Computed values

| Crystal | Symmetry | System | Theory | Remark | Result |
|---|---|---|---|---|---|
| monoclinic ordered Hf₀.₅Zr₀.₅O₂ | #7 | Hᵢ-Hᵢ complex, polar orthorhombic phase, Hf and Zr in alternate (001) planes, charge -1, spin 1/2, about C1 symmetry, nucleus: Zr with 1 H at 2.10 Å and 7 O at 2.10 to 2.37 Å, with the most spin | PBEsol on HSE06 geometries | not checked against measurements; this charge is never the stable one | e²qQ/h (⁹¹Zr) 29.5 MHz |
| monoclinic O₂Zr | - | La_Zr defect, charge 0, spin 1/2, about C1 symmetry, nucleus: Zr with 7 O at 2.03 to 2.33 Å, 3.93 Å from the atom with the most spin | HSE06 hybrid DFT | a lower, rearranged state exists | e²qQ/h (⁹¹Zr) 23.9 MHz; EFG asymmetry (Vxx − Vyy)/Vzz 0.77; integrated spin magnetization in the atom's Voronoi volume 0.005 electrons; atomic s spin population ρs (PAW sphere) 0.001 electrons; p-projected spin magnetization within the atom's PAW sphere 0.002 electrons; integrated d spin density inside the atomic PAW sphere 0.001 electrons |